Calculated properties

Within r²SCAN, the Zn–H complex ($\mathrm{Zn_{Al}}$–$\mathrm{H_{i}}$) in alpha-aluminium oxide (R$\bar{3}$c) (net spin 0 μB at charge 0 and 1 μB at charge -1, in a metastable form at charge 0) (remark: one charge is never the lowest (negative U); such values missed their lab check) is found to have a relaxation energy in charge state 0, from the equilibrium geometry of charge state -1 of 3.70 eV.